Compound & Space group & Functional & Remark & Formation energy [eV/atom] \\
\hline
PbLa2O4 & Fd-3m, #227 & MACE-MPA-0 (machine-learned potential) & - & -2.80 \\
Pb3ZnHg2Te6 & Cmmm, #65 & HSE06 hybrid DFT & doubtful: it includes the strain energy of another functional's geometry & -0.26 \\
VSeSN3Cl2 & P-1, #2 & MACE-MPA-0 (machine-learned potential) & doubtful: it includes the strain energy of another functional's geometry & -0.23 \\
AuAlGeSe4 & I-4 & r2SCAN meta-GGA & - & -0.48 \\
Ba3RuFe2S9 & P-3m1, #164 & DFT (PBEsol) & - & -0.94 \\
Cd5HgSSe5 & R3, #146 & r2SCAN meta-GGA & - & -0.67 \\
Cs2AuRhF6 & Fm-3m & DFT (PBEsol) & - & -1.79 \\
InGaAl2P4 & R3m & r2SCAN meta-GGA & - & -0.57 \\
CsSnI2Br & Pmmm, #47 & PET-MAD-S 1.6 (machine-learned potential) & - & -1.26 \\
Pt2NiRu3 & R3m, #160 & r²SCAN+rVV10 & - & 0.59 \\
Sc4In2BN7 & I4mm, #107 & vdW-DF2 & doubtful: it includes the strain energy of another functional's geometry & -0.95 \\
ZrCuAl & Imma, #74 & DFT (PBEsol) & - & -0.41 \\